With rev-vdW-DF2, we obtain for CHCHO* → CHCO* + H* on Rh(100) (remark: this method missed its lab check) an Ea from the adsorbed reactant of 0.63 eV.

With RPBE//rev-vdW-DF2, we obtain for the reaction N2H4* → 2 NH2* on Ir(211) precovered with 12.8 F per nm² (1.09 nm² cell) (remark: the layer rearranges into a higher form than its reference, and a lower one may exist) an Ea from the adsorbed reactant of 1.53 eV, a reverse reaction barrier with respect to separately adsorbed products of 1.19 eV and an ETS(covered) − ETS(clean), both relative to the gas phase of 0.21 eV.

Calculations on (CH3)3CNH2* → CH3C(CH2)(CH3)NH2* + H* on Ru(0001) at a MeCp precoverage of 1.9 nm⁻² (1.59 nm² surface supercell) with r2SCAN+rVV10//rev-vdW-DF2 (remark: the same calculation in rev-vdW-DF2 missed its lab check on clean surfaces' barriers) yield an Ea from the adsorbed reactant of 0.70 eV.